* free-standing (011) slab of polar orthorhombic (Pca21) ZrO2 with 8 cation layers, polar axis c, with 1 × (O added as a peroxide) on each face per 38 Å² cell, faces named by its polarization as cut: r²SCAN+rVV10 (remark: not checked against measurements; the film left that phase as it relaxed, and what it became depends on the search; the k-mesh can miss a band edge) ionization energy at the positive polar face 6.37 eV, ionisation potential at the negatively polarised face 6.38 eV, electron affinity of the positive polar surface 2.40 eV, E_vac − E_CBM at the negative polar face 2.41 eV, calculated band gap (counting any surface states) 3.97 eV
* vacuum-separated HfO2 (010) slab containing 6 cation layers and constructed from the monoclinic structure (space group P21/c), O adatoms bound as peroxide, 2 per 26 Å² on each surface: HSE06 on r²SCAN+rVV10 geometries (remark: not checked against measurements; the k-mesh can miss a band edge) mean IE of the two faces 8.68 eV, electron affinity E_vac − E_C (avg. of both sides) 3.43 eV, calculated band gap (counting any surface states) 5.25 eV
* vacuum-separated Hf0.5Zr0.5O2 (100) slab containing 6 cation layers and constructed from the monoclinic structure (space group P21/c), Hf/Zr in alternate layers, double-sided adsorption, 3 H2O per side, cell area 27 Å²: one-shot HSE06 on r²SCAN+rVV10 orbitals and geometries (remark: not checked against measurements; some molecules are loosely bound and turn easily; sensitive to the arrangement of H; the k-mesh can miss a band edge) mean IE of the two faces 7.27 eV, electron affinity E_vac − E_C (avg. of both sides) 1.65 eV, calculated band gap (counting any surface states) 5.62 eV